Relaxed structures from a DFT study of the reaction GeCl4(g) → GeCl3* + Cl* (dissociative adsorption; GeCl3 goes to the Si rest atom and Cl to the Si adatom) at an adatom and the nearest rest atom (bare Si and bare Si) on clean Si(111)-2×2 with adatoms

They can include metastable forms, forms that only their symmetry keeps from distorting, and reference structures, such as a clean host or a free molecule. Many lattices were held, and may come from another functional. Learned potentials proposed many of the starting structures, and made any amorphous part.

A slab (4 Cl, 1 Ge, 12 H and 99 Si atoms), relaxed in r2SCAN+rVV10 with the first 36 atoms held:
116
Lattice="13.3149 0 0 6.6575 11.5311 0 0 0 30" pbc="T T F"
H 0 0 6
H 6.657 0 6
H 3.329 1.922 6
H 9.986 1.922 6
H 6.658 3.844 6
H 13.315 3.844 6
H 3.329 5.766 6
H 9.986 5.766 6
H 6.657 7.687 6
H 13.315 7.687 6
H 9.986 9.609 6
H 16.644 9.609 6
Si 0 0 7.49
Si 6.657 0 7.49
Si 3.329 1.922 7.49
Si 9.986 1.922 7.49
Si 6.658 3.844 7.49
Si 13.315 3.844 7.49
Si 3.329 5.766 7.49
Si 9.986 5.766 7.49
Si 6.657 7.687 7.49
Si 13.315 7.687 7.49
Si 9.986 9.609 7.49
Si 16.644 9.609 7.49
Si 2.219 0 8.275
Si 8.877 0 8.275
Si 5.548 1.922 8.275
Si 12.205 1.922 8.275
Si 2.219 3.844 8.275
Si 8.877 3.844 8.275
Si 5.548 5.766 8.275
Si 12.205 5.766 8.275
Si 8.877 7.687 8.275
Si 15.534 7.687 8.275
Si 5.548 9.609 8.275
Si 12.205 9.609 8.275
Si 2.214 0.006 10.635
Si 5.548 1.924 10.588
Si 12.211 1.922 10.635
Si 2.215 3.838 10.635
Si 8.873 3.851 10.636
Si 5.555 5.766 10.635
Si 12.206 5.765 10.588
Si 8.873 7.681 10.636
Si 15.53 7.693 10.635
Si 5.547 9.609 10.588
Si 12.212 9.61 10.635
Si 15.53 11.526 10.636
Si 4.45 0.022 11.39
Si 7.743 1.923 11.393
Si 4.45 3.824 11.392
Si 11.108 3.864 11.393
Si 14.401 5.766 11.393
Si 4.449 7.708 11.393
Si 11.108 7.667 11.392
Si 7.742 9.609 11.392
Si 17.764 11.51 11.393
Si 14.422 1.922 11.454
Si 7.767 5.766 11.457
Si 14.425 9.608 11.455
Si 4.475 0.067 13.741
Si 7.692 1.924 13.745
Si 4.476 3.781 13.743
Si 11.133 3.91 13.745
Si 14.349 5.766 13.745
Si 11.134 7.621 13.743
Si 17.788 7.754 13.745
Si 7.689 9.61 13.744
Si 17.789 11.465 13.745
Si 14.419 1.923 13.827
Si 7.767 5.768 13.831
Si 14.425 9.608 13.828
Si 9.987 1.921 14.176
Si 3.328 5.766 14.174
Si 9.986 9.609 14.164
Si 3.316 1.924 14.639
Si 6.661 3.852 14.65
Si 6.659 7.682 14.65
Si 13.319 11.523 14.643
Si 13.316 0.007 14.651
Si 13.317 3.839 14.652
Si 9.978 5.766 14.652
Si 13.318 7.694 14.65
Si 16.634 9.61 14.652
Si 9.982 1.934 16.447
Si 16.644 5.774 16.447
Si 9.986 9.625 16.435
Si 6.591 0.115 17.042
Si 3.453 1.927 17.036
Si 6.584 3.727 17.048
Si 13.239 3.975 17.054
Si 10.126 5.772 17.051
Si 13.238 7.562 17.052
Si 6.584 7.815 17.051
Si 16.788 9.613 17.055
Si 19.892 11.409 17.052
Si 8.932 7.793 17.545
Si 8.934 0.101 17.569
Si 12.093 1.928 17.569
Si 8.927 3.757 17.574
Si 15.585 3.946 17.566
Si 5.44 5.769 17.576
Si 15.586 7.597 17.567
Si 12.094 9.609 17.563
Si 8.923 11.442 17.561
Si 5.534 1.914 18.117
Si 12.199 5.769 18.169
Si 5.547 9.61 18.168
Si 9.983 9.615 18.839
Si 9.985 1.933 18.853
Si 3.33 5.768 18.851
Cl 8.232 6.549 20.639
Cl 6.702 3.462 20.857
Ge 7.968 4.834 21.878
Cl 9.867 3.943 22.22
Cl 7.122 5.437 23.728

A slab (4 Cl, 1 Ge, 12 H and 99 Si atoms), relaxed in r2SCAN+rVV10 with the first 36 atoms held:
116
Lattice="13.3149 0 0 6.6575 11.5311 0 0 0 30" pbc="T T F"
H 0 0 6
H 6.657 0 6
H 3.329 1.922 6
H 9.986 1.922 6
H 6.658 3.844 6
H 13.315 3.844 6
H 3.329 5.766 6
H 9.986 5.766 6
H 6.657 7.687 6
H 13.315 7.687 6
H 9.986 9.609 6
H 16.644 9.609 6
Si 0 0 7.49
Si 6.657 0 7.49
Si 3.329 1.922 7.49
Si 9.986 1.922 7.49
Si 6.658 3.844 7.49
Si 13.315 3.844 7.49
Si 3.329 5.766 7.49
Si 9.986 5.766 7.49
Si 6.657 7.687 7.49
Si 13.315 7.687 7.49
Si 9.986 9.609 7.49
Si 16.644 9.609 7.49
Si 2.219 0 8.275
Si 8.877 0 8.275
Si 5.548 1.922 8.275
Si 12.205 1.922 8.275
Si 2.219 3.844 8.275
Si 8.877 3.844 8.275
Si 5.548 5.766 8.275
Si 12.205 5.766 8.275
Si 8.877 7.687 8.275
Si 15.534 7.687 8.275
Si 5.548 9.609 8.275
Si 12.205 9.609 8.275
Si 2.214 0.006 10.636
Si 5.547 1.923 10.589
Si 12.211 1.922 10.635
Si 2.215 3.838 10.635
Si 8.874 3.851 10.635
Si 5.555 5.766 10.635
Si 12.206 5.766 10.589
Si 8.874 7.683 10.635
Si 15.531 7.693 10.634
Si 5.547 9.609 10.589
Si 12.212 9.61 10.635
Si 15.53 11.525 10.635
Si 4.449 0.021 11.392
Si 7.743 1.923 11.392
Si 4.45 3.824 11.392
Si 11.108 3.864 11.394
Si 14.401 5.766 11.393
Si 4.45 7.708 11.393
Si 11.108 7.667 11.393
Si 7.743 9.609 11.394
Si 17.764 11.51 11.393
Si 14.422 1.922 11.453
Si 7.768 5.768 11.453
Si 14.425 9.608 11.453
Si 4.475 0.066 13.744
Si 7.693 1.924 13.744
Si 4.475 3.781 13.743
Si 11.133 3.911 13.747
Si 14.35 5.767 13.745
Si 11.134 7.623 13.746
Si 4.476 7.754 13.745
Si 7.691 9.611 13.747
Si 17.791 11.466 13.746
Si 14.42 1.923 13.825
Si 7.769 5.771 13.825
Si 14.426 9.607 13.824
Si 9.988 1.922 14.176
Si 3.329 5.767 14.174
Si 9.986 9.61 14.176
Si 3.315 1.924 14.64
Si 6.664 3.857 14.64
Si 13.319 7.695 14.65
Si 16.635 9.61 14.65
Si 13.321 11.521 14.64
Si 0.004 0.008 14.652
Si 13.319 3.838 14.65
Si 9.978 5.767 14.652
Si 6.661 7.682 14.651
Si 9.983 1.929 16.449
Si 16.641 5.773 16.447
Si 9.983 9.616 16.449
Si 6.592 0.115 17.035
Si 3.459 1.928 17.034
Si 6.59 3.734 17.035
Si 13.241 3.972 17.053
Si 10.129 5.772 17.053
Si 13.241 7.565 17.052
Si 6.585 7.816 17.054
Si 16.788 9.613 17.052
Si 19.898 11.412 17.053
Si 8.932 0.096 17.57
Si 12.093 1.927 17.569
Si 8.929 3.756 17.57
Si 15.586 3.943 17.568
Si 5.438 5.77 17.569
Si 15.587 7.597 17.567
Si 8.93 7.788 17.57
Si 12.096 9.61 17.569
Si 8.928 11.444 17.57
Si 5.547 1.924 18.093
Si 12.205 5.769 18.163
Si 18.862 9.613 18.163
Si 9.98 1.926 18.853
Si 3.33 5.765 18.85
Si 9.989 9.618 18.853
Cl 3.539 2.304 21.207
Cl 6.785 3.626 21.202
Cl 6.305 0.154 21.305
Ge 5.536 2.047 21.87
Cl 5.513 2.119 23.991

A slab (4 Cl, 1 Ge, 12 H and 99 Si atoms), relaxed in r2SCAN+rVV10 with the first 36 atoms held:
116
Lattice="13.3149 0 0 6.6575 11.5311 0 0 0 30" pbc="T T F"
H 0 0 6
H 6.657 0 6
H 3.329 1.922 6
H 9.986 1.922 6
H 6.658 3.844 6
H 13.315 3.844 6
H 3.329 5.766 6
H 9.986 5.766 6
H 6.657 7.687 6
H 13.315 7.687 6
H 9.986 9.609 6
H 16.644 9.609 6
Si 0 0 7.49
Si 6.657 0 7.49
Si 3.329 1.922 7.49
Si 9.986 1.922 7.49
Si 6.658 3.844 7.49
Si 13.315 3.844 7.49
Si 3.329 5.766 7.49
Si 9.986 5.766 7.49
Si 6.657 7.687 7.49
Si 13.315 7.687 7.49
Si 9.986 9.609 7.49
Si 16.644 9.609 7.49
Si 2.219 0 8.275
Si 8.877 0 8.275
Si 5.548 1.922 8.275
Si 12.205 1.922 8.275
Si 2.219 3.844 8.275
Si 8.877 3.844 8.275
Si 5.548 5.766 8.275
Si 12.205 5.766 8.275
Si 8.877 7.687 8.275
Si 15.534 7.687 8.275
Si 5.548 9.609 8.275
Si 12.205 9.609 8.275
Si 2.214 0.006 10.635
Si 5.547 1.924 10.588
Si 12.21 1.921 10.635
Si 15.529 3.838 10.636
Si 8.873 3.851 10.636
Si 5.555 5.766 10.636
Si 12.206 5.765 10.588
Si 8.873 7.681 10.636
Si 15.53 7.693 10.635
Si 5.546 9.608 10.588
Si 12.212 9.61 10.635
Si 15.529 11.526 10.636
Si 4.449 0.022 11.39
Si 7.742 1.923 11.392
Si 4.449 3.824 11.392
Si 11.108 3.864 11.392
Si 14.401 5.766 11.393
Si 4.449 7.708 11.393
Si 11.108 7.667 11.392
Si 7.742 9.608 11.392
Si 17.764 11.509 11.392
Si 14.422 1.922 11.454
Si 7.766 5.766 11.457
Si 14.424 9.609 11.455
Si 4.475 0.067 13.741
Si 7.691 1.924 13.744
Si 4.475 3.78 13.743
Si 11.132 3.91 13.744
Si 14.349 5.766 13.745
Si 11.133 7.622 13.743
Si 17.789 7.754 13.746
Si 7.689 9.609 13.745
Si 17.789 11.464 13.744
Si 14.418 1.923 13.826
Si 7.766 5.767 13.831
Si 14.424 9.608 13.829
Si 9.987 1.921 14.172
Si 3.328 5.766 14.174
Si 9.985 9.61 14.166
Si 3.315 1.923 14.639
Si 13.319 11.524 14.644
Si 13.316 0.007 14.651
Si 13.317 3.838 14.65
Si 6.66 3.851 14.651
Si 9.978 5.766 14.65
Si 6.659 7.681 14.651
Si 13.318 7.694 14.651
Si 16.634 9.61 14.652
Si 9.979 1.933 16.443
Si 16.643 5.774 16.447
Si 9.983 9.623 16.437
Si 6.588 0.115 17.043
Si 3.452 1.927 17.036
Si 6.583 3.726 17.05
Si 10.126 5.772 17.049
Si 13.237 3.975 17.053
Si 13.237 7.561 17.052
Si 6.582 7.815 17.053
Si 16.786 9.613 17.055
Si 19.891 11.409 17.051
Si 8.93 7.791 17.548
Si 8.931 0.101 17.567
Si 12.091 1.928 17.567
Si 8.927 3.756 17.572
Si 15.583 3.946 17.565
Si 5.438 5.768 17.576
Si 15.584 7.597 17.567
Si 12.092 9.608 17.564
Si 8.922 11.442 17.561
Si 5.532 1.915 18.12
Si 12.197 5.768 18.169
Si 18.86 9.611 18.167
Si 9.985 1.934 18.849
Si 9.981 9.614 18.841
Si 16.642 5.768 18.851
Cl 8.474 6.384 20.65
Cl 6.777 3.388 20.887
Ge 8.158 4.668 21.875
Cl 10.014 3.661 22.13
Cl 7.429 5.286 23.769

A slab (4 Cl, 1 Ge, 12 H and 99 Si atoms), relaxed in r2SCAN+rVV10 with the first 36 atoms held:
116
Lattice="13.3149 0 0 6.6575 11.5311 0 0 0 30" pbc="T T F"
H 0 0 6
H 6.657 0 6
H 3.329 1.922 6
H 9.986 1.922 6
H 6.658 3.844 6
H 13.315 3.844 6
H 3.329 5.766 6
H 9.986 5.766 6
H 6.657 7.687 6
H 13.315 7.687 6
H 9.986 9.609 6
H 16.644 9.609 6
Si 0 0 7.49
Si 6.657 0 7.49
Si 3.329 1.922 7.49
Si 9.986 1.922 7.49
Si 6.658 3.844 7.49
Si 13.315 3.844 7.49
Si 3.329 5.766 7.49
Si 9.986 5.766 7.49
Si 6.657 7.687 7.49
Si 13.315 7.687 7.49
Si 9.986 9.609 7.49
Si 16.644 9.609 7.49
Si 2.219 0 8.275
Si 8.877 0 8.275
Si 5.548 1.922 8.275
Si 12.205 1.922 8.275
Si 2.219 3.844 8.275
Si 8.877 3.844 8.275
Si 5.548 5.766 8.275
Si 12.205 5.766 8.275
Si 8.877 7.687 8.275
Si 15.534 7.687 8.275
Si 5.548 9.609 8.275
Si 12.205 9.609 8.275
Si 2.213 0.005 10.638
Si 5.545 1.922 10.584
Si 12.206 1.922 10.635
Si 15.529 3.838 10.638
Si 8.878 3.85 10.635
Si 5.556 5.769 10.637
Si 12.209 5.769 10.584
Si 8.875 7.683 10.638
Si 15.532 7.691 10.638
Si 5.549 9.605 10.585
Si 12.213 9.607 10.637
Si 15.534 11.525 10.635
Si 4.45 0.019 11.389
Si 7.737 1.923 11.38
Si 4.451 3.825 11.389
Si 11.115 3.874 11.392
Si 14.4 5.765 11.4
Si 4.45 7.709 11.4
Si 11.109 7.665 11.398
Si 7.742 9.608 11.399
Si 17.771 11.5 11.392
Si 14.418 1.922 11.452
Si 7.769 5.766 11.453
Si 14.427 9.609 11.453
Si 4.477 0.054 13.743
Si 7.714 1.923 13.721
Si 4.478 3.791 13.742
Si 11.131 3.907 13.735
Si 17.789 11.47 13.735
Si 14.398 1.923 13.825
Si 7.779 5.781 13.827
Si 14.343 5.758 13.756
Si 11.132 7.614 13.754
Si 17.787 7.761 13.756
Si 7.685 9.617 13.755
Si 14.436 9.597 13.827
Si 9.996 1.923 14.174
Si 16.64 5.772 14.178
Si 9.982 9.601 14.178
Si 3.307 1.922 14.597
Si 6.677 3.854 14.617
Si 13.334 11.523 14.617
Si 13.309 0.008 14.672
Si 13.308 3.836 14.673
Si 9.982 5.758 14.671
Si 6.658 7.683 14.66
Si 13.318 7.693 14.66
Si 16.639 9.62 14.671
Si 9.993 1.926 16.406
Si 16.628 5.786 16.452
Si 9.972 9.599 16.452
Si 3.307 1.925 16.989
Si 6.699 3.853 17.014
Si 13.357 11.525 17.015
Si 13.203 3.946 17.08
Si 10.123 5.743 17.077
Si 13.241 7.55 17.066
Si 6.583 7.829 17.066
Si 16.781 9.637 17.077
Si 19.859 11.433 17.079
Si 5.546 1.924 17.639
Si 12.01 1.924 17.643
Si 15.55 3.979 17.589
Si 5.419 5.794 17.588
Si 15.588 7.613 17.577
Si 8.93 7.766 17.577
Si 12.077 9.584 17.589
Si 8.891 11.402 17.591
Si 9.015 0.17 17.651
Si 9.014 3.678 17.652
Si 12.199 5.764 18.183
Si 18.856 9.615 18.183
Si 16.637 5.777 18.868
Si 9.978 9.6 18.869
Si 10.003 1.923 19.062
Ge 5.505 1.93 20.029
Cl 3.5 1.946 20.839
Cl 6.465 0.203 20.894
Cl 6.483 3.652 20.885
Cl 10.019 1.919 21.121

A slab (4 Cl, 1 Ge, 12 H and 99 Si atoms), relaxed in r2SCAN+rVV10 with the first 36 atoms held:
116
Lattice="13.3149 0 0 6.6575 11.5311 0 0 0 30" pbc="T T F"
H 0 0 6
H 6.657 0 6
H 3.329 1.922 6
H 9.986 1.922 6
H 6.658 3.844 6
H 13.315 3.844 6
H 3.329 5.766 6
H 9.986 5.766 6
H 6.657 7.687 6
H 13.315 7.687 6
H 9.986 9.609 6
H 16.644 9.609 6
Si 0 0 7.49
Si 6.657 0 7.49
Si 3.329 1.922 7.49
Si 9.986 1.922 7.49
Si 6.658 3.844 7.49
Si 13.315 3.844 7.49
Si 3.329 5.766 7.49
Si 9.986 5.766 7.49
Si 6.657 7.687 7.49
Si 13.315 7.687 7.49
Si 9.986 9.609 7.49
Si 16.644 9.609 7.49
Si 2.219 0 8.275
Si 8.877 0 8.275
Si 5.548 1.922 8.275
Si 12.205 1.922 8.275
Si 2.219 3.844 8.275
Si 8.877 3.844 8.275
Si 5.548 5.766 8.275
Si 12.205 5.766 8.275
Si 8.877 7.687 8.275
Si 15.534 7.687 8.275
Si 5.548 9.609 8.275
Si 12.205 9.609 8.275
Si 2.213 0.005 10.635
Si 5.548 1.922 10.586
Si 12.212 1.921 10.637
Si 15.529 3.838 10.635
Si 8.876 3.852 10.635
Si 5.555 5.768 10.635
Si 12.207 5.765 10.587
Si 8.874 7.681 10.637
Si 15.531 7.693 10.636
Si 5.547 9.608 10.587
Si 12.213 9.607 10.635
Si 15.532 11.524 10.635
Si 4.449 0.019 11.385
Si 7.745 1.923 11.386
Si 4.45 3.825 11.386
Si 11.11 3.865 11.395
Si 14.4 5.766 11.395
Si 4.45 7.709 11.396
Si 11.109 7.665 11.394
Si 7.741 9.608 11.394
Si 17.766 11.508 11.395
Si 1.109 1.922 11.457
Si 7.767 5.766 11.457
Si 14.425 9.609 11.457
Si 4.472 0.06 13.734
Si 7.697 1.923 13.734
Si 4.472 3.786 13.733
Si 11.135 3.911 13.748
Si 14.347 5.768 13.747
Si 11.134 7.62 13.746
Si 17.79 7.755 13.748
Si 7.688 9.609 13.746
Si 17.792 11.464 13.747
Si 14.417 1.923 13.832
Si 7.77 5.772 13.833
Si 14.427 9.605 13.831
Si 9.99 1.922 14.173
Si 16.641 5.769 14.174
Si 9.983 9.606 14.173
Si 3.323 1.923 14.626
Si 6.659 3.849 14.628
Si 13.317 11.528 14.628
Si 0.004 0.005 14.661
Si 13.32 3.841 14.662
Si 9.981 5.764 14.662
Si 6.658 7.682 14.661
Si 13.316 7.695 14.661
Si 16.637 9.612 14.661
Si 10.012 1.932 16.441
Si 16.627 5.797 16.442
Si 9.97 9.593 16.441
Si 6.64 0.032 17.028
Si 3.359 1.927 17.024
Si 6.638 3.819 17.028
Si 13.235 3.98 17.066
Si 10.14 5.774 17.066
Si 13.239 7.556 17.065
Si 6.582 7.826 17.065
Si 16.796 9.61 17.065
Si 19.889 11.403 17.064
Si 8.964 0.105 17.583
Si 12.104 1.927 17.582
Si 8.962 3.749 17.584
Si 15.577 3.973 17.582
Si 5.417 5.795 17.584
Si 15.583 7.605 17.583
Si 8.925 7.779 17.582
Si 12.074 9.587 17.583
Si 8.917 11.412 17.582
Si 5.544 1.924 17.865
Si 12.205 5.77 18.192
Si 18.861 9.613 18.191
Si 9.99 1.925 18.861
Si 16.642 5.771 18.862
Si 9.982 9.61 18.86
Cl 3.239 1.933 20.365
Ge 5.538 1.923 20.363
Cl 6.693 3.904 20.38
Cl 13.354 11.472 20.376
Cl 5.524 1.919 22.557

A slab (4 Cl, 1 Ge, 12 H and 99 Si atoms), relaxed in r2SCAN+rVV10 with the first 36 atoms held:
116
Lattice="13.3149 0 0 6.6575 11.5311 0 0 0 30" pbc="T T F"
H 0 0 6
H 6.657 0 6
H 3.329 1.922 6
H 9.986 1.922 6
H 6.658 3.844 6
H 13.315 3.844 6
H 3.329 5.766 6
H 9.986 5.766 6
H 6.657 7.687 6
H 13.315 7.687 6
H 9.986 9.609 6
H 16.644 9.609 6
Si 0 0 7.49
Si 6.657 0 7.49
Si 3.329 1.922 7.49
Si 9.986 1.922 7.49
Si 6.658 3.844 7.49
Si 13.315 3.844 7.49
Si 3.329 5.766 7.49
Si 9.986 5.766 7.49
Si 6.657 7.687 7.49
Si 13.315 7.687 7.49
Si 9.986 9.609 7.49
Si 16.644 9.609 7.49
Si 2.219 0 8.275
Si 8.877 0 8.275
Si 5.548 1.922 8.275
Si 12.205 1.922 8.275
Si 2.219 3.844 8.275
Si 8.877 3.844 8.275
Si 5.548 5.766 8.275
Si 12.205 5.766 8.275
Si 8.877 7.687 8.275
Si 15.534 7.687 8.275
Si 5.548 9.609 8.275
Si 12.205 9.609 8.275
Si 2.215 0.007 10.635
Si 5.549 1.924 10.588
Si 12.211 1.922 10.635
Si 2.216 3.837 10.635
Si 8.874 3.851 10.636
Si 5.556 5.766 10.635
Si 12.207 5.765 10.588
Si 8.873 7.682 10.635
Si 15.531 7.693 10.634
Si 5.547 9.609 10.588
Si 12.213 9.61 10.635
Si 15.531 11.526 10.635
Si 4.451 0.023 11.389
Si 7.745 1.924 11.393
Si 4.45 3.824 11.393
Si 11.109 3.864 11.393
Si 14.402 5.765 11.393
Si 4.45 7.708 11.393
Si 11.109 7.666 11.391
Si 7.743 9.609 11.392
Si 17.764 11.511 11.393
Si 14.423 1.922 11.455
Si 7.767 5.766 11.456
Si 14.426 9.608 11.453
Si 4.476 0.068 13.74
Si 7.693 1.924 13.745
Si 4.476 3.781 13.744
Si 11.135 3.91 13.746
Si 14.35 5.766 13.745
Si 11.135 7.621 13.742
Si 4.476 7.754 13.744
Si 7.69 9.61 13.743
Si 17.791 11.466 13.746
Si 14.421 1.923 13.827
Si 7.767 5.767 13.83
Si 14.427 9.608 13.825
Si 9.988 1.923 14.176
Si 3.329 5.767 14.174
Si 9.987 9.61 14.162
Si 3.318 1.924 14.642
Si 13.32 7.695 14.647
Si 13.321 11.523 14.64
Si 0.003 0.007 14.652
Si 13.32 3.838 14.653
Si 6.661 3.852 14.65
Si 9.979 5.766 14.65
Si 6.66 7.682 14.65
Si 16.636 9.61 14.651
Si 9.983 1.937 16.449
Si 16.647 5.774 16.447
Si 9.991 9.629 16.431
Si 6.596 0.113 17.037
Si 3.459 1.927 17.04
Si 6.585 3.727 17.049
Si 10.129 5.773 17.049
Si 13.242 7.562 17.048
Si 13.242 3.974 17.055
Si 6.587 7.816 17.052
Si 16.792 9.613 17.053
Si 19.894 11.407 17.053
Si 8.936 7.796 17.538
Si 8.937 0.099 17.567
Si 12.094 1.927 17.569
Si 8.926 3.76 17.576
Si 15.59 3.947 17.569
Si 5.441 5.771 17.575
Si 15.589 7.598 17.565
Si 12.098 9.609 17.559
Si 8.926 11.442 17.562
Si 5.543 1.909 18.116
Si 12.203 5.771 18.165
Si 5.549 9.608 18.172
Si 9.988 9.613 18.835
Si 9.982 1.93 18.854
Si 3.333 5.774 18.852
Cl 8.295 6.546 20.587
Cl 6.389 3.673 20.824
Ge 6.999 5.428 21.86
Cl 5.304 6.628 22.306
Cl 8.037 4.937 23.644

A slab (4 Cl, 1 Ge, 12 H and 99 Si atoms), relaxed in r2SCAN+rVV10 with the first 36 atoms held:
116
Lattice="13.3149 0 0 6.6575 11.5311 0 0 0 30" pbc="T T F"
H 0 0 6
H 6.657 0 6
H 3.329 1.922 6
H 9.986 1.922 6
H 6.658 3.844 6
H 13.315 3.844 6
H 3.329 5.766 6
H 9.986 5.766 6
H 6.657 7.687 6
H 13.315 7.687 6
H 9.986 9.609 6
H 16.644 9.609 6
Si 0 0 7.49
Si 6.657 0 7.49
Si 3.329 1.922 7.49
Si 9.986 1.922 7.49
Si 6.658 3.844 7.49
Si 13.315 3.844 7.49
Si 3.329 5.766 7.49
Si 9.986 5.766 7.49
Si 6.657 7.687 7.49
Si 13.315 7.687 7.49
Si 9.986 9.609 7.49
Si 16.644 9.609 7.49
Si 2.219 0 8.275
Si 8.877 0 8.275
Si 5.548 1.922 8.275
Si 12.205 1.922 8.275
Si 2.219 3.844 8.275
Si 8.877 3.844 8.275
Si 5.548 5.766 8.275
Si 12.205 5.766 8.275
Si 8.877 7.687 8.275
Si 15.534 7.687 8.275
Si 5.548 9.609 8.275
Si 12.205 9.609 8.275
Si 2.215 0.006 10.635
Si 5.548 1.922 10.589
Si 12.211 1.921 10.634
Si 2.216 3.837 10.635
Si 8.874 3.85 10.635
Si 5.556 5.766 10.635
Si 12.207 5.765 10.588
Si 8.874 7.682 10.634
Si 15.531 7.693 10.634
Si 5.548 9.608 10.588
Si 12.213 9.609 10.635
Si 15.531 11.525 10.635
Si 4.45 0.02 11.392
Si 7.744 1.922 11.392
Si 4.451 3.823 11.392
Si 11.109 3.864 11.393
Si 14.402 5.765 11.392
Si 4.45 7.707 11.393
Si 11.109 7.667 11.392
Si 7.744 9.609 11.392
Si 17.765 11.509 11.393
Si 14.423 1.922 11.454
Si 7.768 5.767 11.454
Si 14.426 9.608 11.453
Si 4.475 0.065 13.744
Si 7.692 1.923 13.744
Si 4.476 3.78 13.743
Si 11.134 3.909 13.745
Si 14.35 5.766 13.744
Si 11.135 7.622 13.744
Si 4.476 7.752 13.745
Si 7.691 9.61 13.744
Si 17.791 11.465 13.744
Si 14.42 1.922 13.826
Si 7.77 5.77 13.826
Si 14.427 9.606 13.826
Si 9.987 1.921 14.173
Si 3.329 5.766 14.174
Si 9.985 9.608 14.173
Si 3.316 1.923 14.641
Si 6.664 3.856 14.641
Si 6.661 7.682 14.65
Si 13.32 7.694 14.649
Si 13.321 11.521 14.642
Si 0.003 0.006 14.652
Si 13.319 3.838 14.65
Si 9.98 5.766 14.651
Si 16.637 9.609 14.65
Si 9.987 1.929 16.445
Si 16.641 5.772 16.446
Si 9.985 9.615 16.445
Si 6.592 0.116 17.037
Si 3.461 1.925 17.036
Si 6.591 3.732 17.036
Si 13.242 3.973 17.053
Si 10.133 5.77 17.053
Si 13.241 7.562 17.051
Si 6.584 7.817 17.053
Si 16.79 9.612 17.052
Si 19.897 11.407 17.053
Si 8.933 0.096 17.568
Si 12.097 1.924 17.566
Si 8.932 3.754 17.567
Si 15.588 3.942 17.567
Si 5.439 5.769 17.568
Si 15.588 7.597 17.566
Si 8.93 7.784 17.566
Si 12.097 9.608 17.567
Si 8.929 11.441 17.569
Si 5.548 1.924 18.101
Si 12.206 5.768 18.169
Si 18.862 9.611 18.169
Si 9.986 1.924 18.848
Si 3.33 5.766 18.849
Si 9.987 9.612 18.849
Cl 3.661 2.51 21.324
Cl 7.075 3.28 21.29
Cl 12.693 11.469 21.261
Ge 5.598 1.901 21.934
Cl 5.628 1.876 24.054
